Computed values

Task: estimate the r²SCAN result for K2ZnI4 [P2_1].
Answer: formation energy per atom -1.29 eV per atom

Q: What does r²SCAN give for YbRuH3 [Pm-3m]?
A: The formation energy per atom is -0.52 eV per atom.

Task: estimate the r²SCAN+rVV10 result for CsAgTe [P4/nmm].
Answer: formation energy per atom -0.73 eV per atom

Experimentally, LiF (Fm-3m) has a formation enthalpy of -611.7 kJ/mol (298 K).
Q: What does r²SCAN give for LiF [R3m]?
A: The formation energy per atom is -3.13 eV per atom.

Q: What does r²SCAN give for LiNi2Al [Fm-3m]?
A: The formation energy per atom is -0.37 eV per atom.

Q: What does r²SCAN give for NbRuAs [P6_3mc]?
A: The formation energy per atom is -0.41 eV per atom.

Task: estimate the r²SCAN+rVV10 result for Cs2ZnSiTe4 [I-42m].
Answer: formation energy per atom -0.76 eV per atom

Q: What does r²SCAN give for Hg3SbS4Cl [P6_3mc]?
A: The formation energy per atom is -0.36 eV per atom.

Q: What does r²SCAN give for Lu4YB2N2 [P-3m1]?
A: The formation energy per atom is -1.09 eV per atom.

Task: estimate the r²SCAN result for ZrIrSb [F-43m].
Answer: formation energy per atom -1.11 eV per atom

Q: What does r²SCAN+rVV10 give for TlI3 [C2/m]?
A: The formation energy per atom is -0.34 eV per atom.

Q: What does r²SCAN give for CdAl2Se4 [Fd-3m]?
A: The formation energy per atom is -0.92 eV per atom.

Task: estimate the HSE result for ZnAlBO4 [I-4].
Answer: formation energy per atom -2.48 eV per atom

Task: estimate the r²SCAN result for GaTeCl [Pnnm].
Answer: formation energy per atom -0.86 eV per atom

Q: What does r²SCAN+rVV10 give for Cs2HgTe2 [Ibam]?
A: The formation energy per atom is -0.95 eV per atom.

Task: estimate the r²SCAN result for YRh2Si2 [I4/mmm].
Answer: formation energy per atom -1.19 eV per atom

Task: estimate the r²SCAN result for CuIn3 [P4/mmm].
Answer: formation energy per atom 0.06 eV per atom

Task: estimate the r²SCAN result for PbTaSe2 [P-6m2].
Answer: formation energy per atom -0.69 eV per atom

Q: What does r²SCAN give for Nb2N3 [C2/c]?
A: The formation energy per atom is -1.04 eV per atom.

In experiments on CaSn3 (Pm-3m), the formation enthalpy is -0.466 eV/atom (298 K).
Q: What does r²SCAN give for CaSn3 [Pm-3m]?
A: The formation energy per atom is -0.36 eV per atom.

Q: What does r²SCAN+rVV10 give for SrAc2Te7 [Cmmm]?
A: The formation energy per atom is -1.36 eV per atom.

Task: estimate the r²SCAN+rVV10 result for Na3BP2 [P21/c].
Answer: formation energy per atom -0.45 eV per atom

Q: What does r²SCAN give for BiSbS3 [P2_1/m]?
A: The formation energy per atom is -0.35 eV per atom.

Q: What does r²SCAN+rVV10 give for Cs2Se [Pnma]?
A: The formation energy per atom is -1.32 eV per atom.

Q: What does r²SCAN give for Sr2MgPt2 [Immm]?
A: The formation energy per atom is -0.83 eV per atom.

Q: What does r²SCAN give for ScTcB2 [Amm2]?
A: The formation energy per atom is -0.70 eV per atom.

Q: What does r²SCAN give for CsNa2CuO2 [Pnnm]?
A: The formation energy per atom is -1.21 eV per atom.

Task: estimate the r²SCAN result for LiGaAl [I4_1/amd].
Answer: formation energy per atom -0.19 eV per atom

Q: What does r²SCAN give for LaFePO [P4/nmm]?
A: The formation energy per atom is -2.08 eV per atom.

Task: estimate the r²SCAN+rVV10 result for Zr2CH2 [P-3m1].
Answer: formation energy per atom -0.93 eV per atom

Task: estimate the r²SCAN result for Cs3Pb2F7 [Pc].
Answer: formation energy per atom -2.73 eV per atom

Task: estimate the HSE06+D3 result for SiAsH [P3m1].
Answer: formation energy per atom 0.01 eV per atom